| Compound | Symmetry | Case | Functional | Remark | A_iso(¹H) [MHz] | T(¹H) (A∥ = A_iso + 2T) [MHz] | Local spin population from Voronoi analysis [electrons] |
|---|---|---|---|---|---|---|---|
| quartz (SiO₂) | P3₂21 | vacancy-hydrogen pair (Va_O–Hᵢ), charge 0, spin 1/2, about C1 symmetry, nucleus: H with 1 Si at 1.45 Å, part of the defect, 2.79 Å from the atom with the most spin | r2SCAN on HSE06 geometries | this charge is never the stable one | 1.37 | 1.53 | 0.002 |